- PbSeSn<sub>2</sub>Te<sub>2</sub> (P2<sub>1</sub>/m): GLLB-SC (remark: doubtful) reciprocal of the direction-averaged inverse hole effective mass 0.088 m0